Computed values

| Crystal | Symmetry | Theory | Result |
|---|---|---|---|
| Bi3SeS3 | P2_1/m | r²SCAN+rVV10 | density of states at the Fermi level with spin-orbit coupling 0.33 per eV per atom |
| ordered Hf0.2Zr0.8C | I4/mmm | r2SCAN | density of states at the Fermi level with spin-orbit coupling 0.13 per eV per atom; cohesive energy Ec including the spin-orbit interaction 7.66 eV per atom |